{"formula": "Bi₅Sr₂O₈Cl₃", "sg": "P4/mmm", "xc": "r2SCAN+rVV10", "calculated band gap [eV]": 0.27}
{"formula": "Lu₂BaF₈", "sg": "C2", "xc": "PBE0", "calculated band gap [eV]": 9.64}
{"formula": "CrK₂P₂", "sg": "Ibam", "xc": "r2SCAN+rVV10", "calculated band gap [eV]": 0.30}
{"formula": "Tl₂NaKS₄", "sg": "P4/mcc", "xc": "HSE06", "calculated band gap [eV]": 2.20}
{"formula": "K₂C₃O₄F₆", "sg": "Cm", "xc": "PBE0", "calculated band gap [eV]": 8.36}
{"formula": "ZnSiP2", "sg": "P-4m2", "xc": "HSEsol", "calculated band gap [eV]": 1.39, "experimental value": "ZnSiP2 (I-42d): band gap = 2.14 eV (124 K, pseudodirect or indirect, weak, E perpendicular to c, possibly defect-related, absorption)"}
{"formula": "NbMgNa₃O₅", "sg": "P2/c", "xc": "r2SCAN", "calculated band gap [eV]": 3.43}
{"formula": "AuCsAsSe₃", "sg": "C2/m", "xc": "HSE06", "calculated band gap [eV]": 1.25}
{"formula": "SnLu₂S₄", "sg": "Fd3̄m", "xc": "HSE06", "calculated band gap [eV]": 2.09}
{"formula": "ScZr3Cl4", "sg": "R-3m", "xc": "r2SCAN+D4", "calculated band gap [eV]": 0.25}
{"formula": "MnCuSrF₇", "sg": "C2/c", "xc": "HSE06", "calculated band gap [eV]": 2.86}
{"formula": "Mo₂Sm₂O₇", "sg": "I4₁/a", "xc": "r2SCAN+U", "remark": "4f levels left out", "calculated band gap [eV]": 0.83}
{"formula": "zinc-blende InAs", "sg": "F-43m", "xc": "r2SCAN", "calculated band gap [eV]": 0.08, "experimental value": "band gap = 0.36 eV (zinc blende)"}
{"formula": "CrCsBrCl₂", "sg": "P4/mbm", "xc": "r2SCAN+U+rVV10", "calculated band gap [eV]": 0.16}
{"formula": "Ag₆Ti₂Li₇", "sg": "I4/mmm", "xc": "PBEsol", "calculated band gap [eV]": 0.00}
{"formula": "TlTaO2I2", "sg": "P4/mmm", "xc": "HSE06", "calculated band gap [eV]": 2.39}